Calculated properties

compound; space group; system; observed; theory; result
RbPO3; Pnma; -; -; HSE06+D3; highest Γ-point phonon frequency without LO–TO splitting (HSE06) 1290 1/cm
Ti₈ON₄; P-4m2, tetragonal; -; -; r2SCAN+DMFT at 600 K with no U on the anions; "optical spectral weight ratio SW_DMFT/SW_band (0.5 eV cutoff) 96 %; light transmittance τ_v (metal film, thickness 10 nm, DMFT) 28 %; flat-surface solar absorptivity calculated by DMFT 40 %; DMFT-calculated linear absorption coefficient for 5000 nm light 28.0 per μm; DMFT-calculated reflectivity R at λ = 5000 nm 85 %; E_g from paramagnetic DMFT optics 0.0 eV"
In₂Te₂S; Cc, monoclinic; temperature: 600, bands: hse06, carriers: holes, doping: 19; -; perturbation theory (r2SCAN); ion-clamped dielectric constant passed to AMSET 7.5
SnHgNa₂Se₄; I-4, tetragonal; -; -; r2SCAN; magnetic moment per atom 0.00 μ_B/atom
Zr₂P₂O₁₂Se; Pc, monoclinic; -; -; r2SCAN; electronic dielectric permittivity ε_el (r2SCAN meta-GGA) 3.02
ZnCu₂SiS₄; Pmn2₁, orthorhombic; -; band gap 3.25 eV (orthorhombic, wurtzite-derived); HSE06; calculated band-gap energy 2.64 eV
ordered In₀.₅Al₀.₅Sb; R3m, rhombohedral; -; -; HSE06; "lattice contribution to the a-axis thermal conductivity at room temperature (HSE06 + BTE) 20.64 W/mK; lattice thermal conductivity along the b axis at room temperature from the Boltzmann transport equation with HSE06 20.64 W/mK; component of the lattice thermal conductivity tensor along c at room temperature (DFT-HSE06, BTE) 14.76 W/mK; thermal-conductivity-weighted median phonon mean free path at room temperature from HSE06 BTE calculations 167.0 nm; directionally averaged lattice thermal conductivity κ_L of the isotopically pure crystal at room temperature from the HSE06 phonon BTE 18.90 W/mK; four-phonon scattering rate normalized to the total rate for heat-carrying phonons at room temperature (BTE at the HSE06 level) 15.8 %"
ZnBa₃O₄; R-3c, rhombohedral; -; -; full matrix elements in PBEsol, on HSE06's bands; mobility of electrons from a full-matrix-element calculation 12 cm² V⁻¹ s⁻¹
Rb₂Sb₄S₇; P2₁/c, monoclinic; -; -; r2SCAN+rVV10; "G 13 GPa; Young's modulus 32 GPa"
Sr₆CdZrB₆O₁₈; R-3, rhombohedral; (11-20) surface; -; r2SCAN; specific surface energy 0.92 J m-2
Na4TeO5; P-1; -; -; r2SCAN; "theoretical density 4.10 g/cm3; decomposition energy ΔE_d (compound minus competing phases) -80 meV atom⁻¹; E_coh 3.78 eV/atom"
GaRuMoZr₃; P3m1, trigonal; -; -; r2SCAN; magnetic moment per atom 0.00 μ_B/atom